[RPBE on r2SCAN geometries] Zr [P6_3/mmc, #194], Cr_{i} migration (remark: not checked against measurements): formation energy of the highest transition state for Cr migration, referenced to bulk Cr = 2.19 eV
[optB86b-vdW on r2SCAN geometries] Ta [P42/mnm], Ni migration by the interstitial mechanism (remark: not checked against measurements; a lower path may be missing): formation energy of the highest transition state for Ni migration, referenced to bulk Ni = 2.34 eV